1. cubic Mg3PH3 (No. 221): PET-OMat-S (machine-learned potential) ΔE_f -0.14 eV per atom
2. hexagonal Ce-Ir compound CeIr5 (No. 191): r2SCAN meta-GGA ΔE_f -0.38 eV per atom
3. trigonal ordered GaAs0.5Sb0.5 (No. 156): MACE-MPA-0 (machine-learned potential) ΔE_f -0.22 eV per atom
4. TaNbS5 (I4mm): DFT (PBEsol) ΔE_f -0.51 eV per atom
5. triclinic ordered GaP0.25As0.25Sb0.5 (No. 1): DFT-LDA (remark: doubtful: it includes the strain energy of another functional's geometry) ΔE_f -0.19 eV per atom
6. orthorhombic NbSb2O6 (No. 61): DFT-LDA (remark: doubtful: it includes the strain energy of another functional's geometry) ΔE_f -2.07 eV per atom
7. monoclinic AsGaY2N4 (No. 6): DFT-LDA ΔE_f -0.98 eV per atom
8. Sr2ZrSnO6 (P4/mcc): RPBE (remark: doubtful: it includes the strain energy of another functional's geometry) ΔE_f -2.66 eV per atom
9. hexagonal Ac3Ge (actinium germanide) (No. 194): PET-OMat-S (machine-learned potential) ΔE_f -0.16 eV per atom
10. Ge2BiGaS5 (P3m1): revTPSS (remark: doubtful: it includes the strain energy of another functional's geometry) ΔE_f -0.31 eV per atom
11. cubic CuAlCr4S8 (copper aluminum chromium sulfide) (No. 216): DFT-LDA (remark: doubtful: it includes the strain energy of another functional's geometry) ΔE_f -0.78 eV per atom
12. Hf3VSe8, sheet: PET-OMat-S (machine-learned potential) ΔE_f -1.14 eV per atom
13. Ag2Cu2OS (Cmm2): RPBE (remark: doubtful: it includes the strain energy of another functional's geometry) ΔE_f -0.16 eV per atom
14. tetragonal Rh-Ni-Al compound RhNiAl2 (No. 123): DFT (PBEsol) ΔE_f -0.87 eV per atom
15. tetragonal Na2CuBiF6 (sodium copper bismuth fluoride) (No. 123): PET-MAD-S 1.6 (machine-learned potential) ΔE_f -2.24 eV per atom
16. cubic VNiSi (vanadium nickel silicide) (No. 216): DFT (PBEsol) ΔE_f -0.36 eV per atom